First-principles data

| compound | case | method | remark | thermochemical threshold at 0 K [eV] |
|---|---|---|---|---|
| the gas-phase dissociative ionization e⁻ + BMe2(NEt2) → BMe(NEt2)⁺ + CH3 + 2 e⁻ | - | B2GP-PLYP-D3(BJ)//ωB97X-D3(BJ) | not checked against measurements | 9.63 |
| SnF₂⁺ formation from gas-phase SnF₂Cl (e⁻ + SnF₂Cl → SnF₂⁺ + Cl + 2e⁻) | - | ωB97M-V//ωB97X-D3(BJ) | not checked against measurements | 12.61 |
| ionizing collision of an electron with a free GeClBr molecule producing GeCl + Br⁺ + 2e | - | CCSD(T)//ωB97X-D3(BJ) | not checked against measurements | 15.08 |
| gas-phase ion-pair formation e⁻ + RhCp(CO)(CNMe) → Rh(CO)(CNMe)⁺ + Cp⁻ + e⁻ | CNMe: methyl isocyanide | B2GP-PLYP-D3(BJ)//ωB97X-D3(BJ) | not checked against measurements; a ground state's spin is unsure | 9.00 |
| gas-phase dissociative ionization e⁻ + AlMe2(NHtBu) → AlMe2 + NHtBu⁺ (rearranged) + 2 e⁻ | - | PBE0-D3(BJ)//ωB97X-D3(BJ) | not checked against measurements | 9.10 |
| ionizing electron–CH₂FCF₂ collision in the gas phase that yields the CF₂ cation, a neutral CH₂F fragment and 2 free electrons | parent molecule: 1,1,2-trifluoroethyl radical | ωB97M-V//ωB97X-D3(BJ) | not checked against measurements | 13.73 |
| gas-phase negative ion formation via e⁻ + GeF₂Cl₂ → GeF₂Cl + Cl⁻ | - | CCSD(T)//ωB97X-D3(BJ) | not checked against measurements | 0.48 |
| gas-phase dissociative electron attachment e⁻ + Mo(cod)(CO)3 → Mo(cod)(CO)2⁻ + CO | cod: 1,5-cyclooctadiene | B2GP-PLYP-D3(BJ)//ωB97X-D3(BJ) | not checked against measurements | 0.96 |